{"compound": "B3As2Sb", "space_group": "Imm2", "method": "DD-r2SCANH", "calculated E_gap [eV]": 1.5}
{"compound": "Sc3RuCu2", "space_group": "P4/mmm", "method": "vdW-DF2", "calculated E_gap [eV]": 0.0}
{"compound": "ZrHf2SSe5", "space_group": "P3m1", "method": "HSE06", "calculated E_gap [eV]": 1.1}
{"compound": "Al3PAsSb", "space_group": "C2221", "system": "at 1.5 GPa", "method": "DD-RSH-CAM", "calculated E_gap [eV]": 1.8}
{"compound": "Cu2Co", "space_group": "P-3m1", "method": "HSE12", "calculated E_gap [eV]": 0.0}
{"compound": "CdMgSSe", "space_group": "R3m", "system": "(0001) biaxial strain, ε = +1.5%", "method": "MS-PBEl", "calculated E_gap [eV]": 1.6}
{"compound": "TiAuB", "space_group": "P-3m1", "method": "PBEsol+DMFT", "calculated E_gap [eV]": 0.0}
{"compound": "ZnAc2O4", "space_group": "I4/mmm", "method": "HSE06", "calculated E_gap [eV]": 2.4}